{"compound": "RbKSb2S4", "space_group": "C2", "system": "(100) surface, 7.6 Å film", "method": "HSE06", "mean distance to the closest neighbouring atom [Å]": 2.606, "z_max − z_min of the slab's atomic positions [Å]": 5.602, "shortest interatomic distance [Å]": 2.391}
{"compound": "Ag2Cu2O3", "space_group": "Fddd", "system": "N substituting for O (next to 4 Cu), 1 in 12", "method": "PBEsol", "substitution energy [eV]": 2.44}
{"compound": "monoclinic AuPtCa2 (110) surface", "space_group": "P2_1/m", "system": "10.2 Å thin film", "method": "SCAN+rVV10", "calculated band-gap energy [eV]": 0.00}
{"compound": "monoclinic Zn2MgP2", "space_group": "C2/m", "method": "PBEsol", "atomic volume [A^3/atom]": 17.0}